Calculated properties

[BEEF-vdW] Ta5Mo3 in C2/m, no. 12, substitutional titanium on the tantalum site (site 3 of 3), 1-in-15 replacement (remark: doubtful: it includes the strain energy of another functional's geometry): substitutional energy = 0.18 eV
[r2SCAN] Sc2AgAuAl2 in P3, no. 143 (remark: doubtful): mixing enthalpy with respect to P-62c ScAuAl and P-62c ScAgAl = 2.062 meV per atom
[PET-OMAD-S (machine-learned potential)] BaAuIn2Ge in I4mm, no. 107 (remark: without LO-TO splitting): highest Γ-point phonon frequency = 187 1/cm
[LDA] (101) Ti3GaC surface in P4/mbm, no. 127, 11.8 Å slab: electron work function = 3.47 eV
[LAK] ordered Hf0.25Zr0.75IrSb in P-42m, no. 111 (remark: doubtful: it includes the strain energy of another functional's geometry): mixing enthalpy with respect to P-42m HfIrSb and P-42m ZrIrSb = -17.53 meV per atom
[optPBE-vdW] La4SnSbSe2 in P2/m, no. 10, neutral lanthanum vacancy defect (next to 1 Sb, 3 Se and 2 Sn), relative to the pure elements, supercell of 32 atoms (remark: doubtful: it includes the strain energy of another functional's geometry): ΔE_f = 3.57 eV
[r²SCAN+D3(BJ)] ordered Ga0.875Al0.125Te0.375Se0.625 in P3m1, no. 156, substitutional chlorine on the selenium site (site 2 of 5), 1-in-15 replacement: lattice constant a = 3.884 angstrom, cell length c = 32.75 angstrom, average distance from the dopant site to its 3 nearest neighbors = 2.560 angstrom, change in average atomic volume = -0.034 %
[PBEsol+DMFT] Mg2Sc2MnS6 in C2/m, no. 12: largest persistent d-electron local moment in the paramagnet = 4.756 μB, largest unscreened (instantaneous) d-shell local moment = 4.782 μB